DFT results

formula & system & functional & remark & result \\
\hline
α-cristobalite SiO2(101) with 4.9 single silanols per nm² & reaction O-SiH2(NEt2)* + NH3 → O-SiH(NH2)(NEt2)* + H2 (co-reactant's ligand exchange; following O-H* + SiH2(NEt2)2 → O-SiH2(NEt2)* + HNEt2; the grafted Si is bonded to one O of the surface), 1.63 nm² cell & rev-vdW-DF2//r2SCAN+rVV10 & not checked against measurements & initial-state adsorption energy ΔE_ads (negative if energetically favourable) -0.66 eV; energy of the separated products relative to the separated reactants -0.63 eV; ΔE (separated reactants → adsorbed products, before desorption) -0.70 eV; ΔE_des (gaseous product) 0.08 eV \\
H-terminated Ge(100)-(2×1) with one H per dimer atom & reaction Ge-H* + MgCp2 → Ge-C5H5* + MgH(C5H5) (ligand's swap with surface hydrogen), surface cell area 1.28 nm² & HSE06-D3(BJ)//r2SCAN+rVV10 & not checked against measurements & binding energy before reaction (negative if bound) -0.66 eV; overall reaction energy, from separated reactants to separated products 1.17 eV; E_rxn at the most stable site found (separated products vs. separated reactants) 1.09 eV; reaction energy ΔE, separated reactants → adsorbed products (before desorption) 0.57 eV; energy required to desorb the gaseous product 0.59 eV \\